DFT results

1. Al2NbSbO8 (space group Cm): PBE0 calculated band gap 5.61 eV
2. CaLa2S4 (calcium lanthanum sulfide) (space group I-42d), biaxial ε∥ = +2%, (001) plane: DFT-PBEsol strain normal to the (001) plane -1.286 %
3. Mg4Zn3O7 (space group R-3m), [0001] axis strained uniaxially by +1.5%: DFT-PBEsol mean electron effective mass 0.29 electron masses
4. ScInAlN3 (space group P3m1): DFT-PBE volume 11.0 Å³ per atom
5. PbSi3C2Ge2 (space group P3m1), under 12 GPa: GFN1-xTB (tight binding) volume 15.6 Å³ per atom
6. Pb2SnTiO6 (space group Pmm2): DFT-r2SCAN (remark: doubtful) hole mass (harmonic mean over directions) 0.689 m_e
7. MgZn13 (space group Fm-3c), on the lattice of NaZn13: DFT-PBEsol density of states within about 0.4 eV of the Fermi level 0.166 states/eV per atom
8. Cu2AlGaO4 (space group P-3m1): DFT-PBE bulk modulus 159 GPa
9. CoAg2Cu5 (space group P3m1), -2.25% uniaxial strain along [1-100]: DFT (LDA) net magnetic moment 0.21 μB per atom
10. PbMgSeTe (space group R3m): SevenNet-l3i5 (machine-learned potential) bulk modulus 42 GPa
11. WMo3Te8 (space group Pmm2): HSE06@PBE calculated band gap 1.11 eV
12. InGaSeTe (space group Fmmm), biaxial ε∥ = +2.25%, (001) plane: DFT-r2SCAN longest distance from Ga to its first shell of neighbours 2.665 Å, strain normal to the (001) plane -1.562 %